First-principles data

formula; symmetry; case; method; remark; result; experimental value
Au9AgIn2; I4/mmm; I4/mmm order with 67% unlike pairs; PBEsol; -; ΔE_f -0.10 eV per atom; -
Al2Ir; Fm-3m, no. 225; -; CHGNet 0.3.0 (machine-learned potential); -; cell volume per atom 17.3 A^3/atom; -
Fe3PbTe2; P63/mmc; -; PBEsol+DMFT; -; "maximum dynamically screened moment of a d shell in the paramagnetic state 2.503 Bohr magnetons; largest instantaneous d-electron local moment 2.720 Bohr magnetons"; -
Os2SnZr; Fm-3m, no. 225; -; r2SCAN; -; "elastic stiffness constant C44 126.3 GPa; Poisson's ratio (Voigt–Reuss–Hill average) 0.281; longitudinal wave speed c_L in a polycrystal 5.243 km/s; transverse wave speed c_T in a polycrystalline solid 2.895 km/s; Debye temperature (elastic) 373.7 K"; -
BaGeLi2SSe2Te; Cm, no. 8; -; HSEsol; -; computed lowest direct bandgap 1.888 eV; -
Al5Co2Mn; I4/mmm, no. 139; -; PBEsol; -; cell volume per atom 12.7 A^3/atom; -
F6OsSr; R-3, no. 148; -; r2SCAN; -; magnetic moment 0.25 μ_B/atom; -
Hf4Fe4Cu2Rh2AlIn3; Fmm2; -; PBEsol; -; cell volume per atom 15.1 A^3/atom; -
CdI3; C2; -; HSE06; -; computed band gap 2.74 eV; -
greenockite (CdS); -; +0.5% uniaxial strain along [1-100]; r2SCAN; -; electron effective mass 0.16 mₑ; unstrained CdS (P63mc): electron mass 0.21 m_e (average weighted mass)
BNi2Pd4Ti2; I4/mmm, no. 139; -; PBEsol; -; "mass per unit volume 9.142 g/cc; mean nearest-neighbour (NN) spacing 2.171 Å; lattice constant a 5.600 Å; c lattice constant 7.526 Å; mean first-shell distance at the Pd site 2.065 Å"; -
Al15Ge5La3O37; Cc, no. 9; -; r2SCAN; doubtful: the cell isn't fully relaxed; ΔE_f -2.89 eV per atom; -